With r2SCAN with HSE06 band edges, we obtain for an oxygen vacancy in M'-LuTaO₄ (P2/c, No. 13) (4g (0.27, 0.43, -0.0), in the defect's most favourable growth limit) (remark: further charges may be stable) a formation energy with Fermi level in mid gap of -0.17 eV.

Calculations on a substitutional silicon impurity at the nitrogen site in K₃P₆N₁₁ (P4₁32, No. 213) (Wyckoff position 12d at (0.12, 0.2, 0.45), chemical potentials set by the host's decomposition phases) with r2SCAN with HSE06 band edges yield a formation energy with Fermi level in mid gap of 4.82 eV.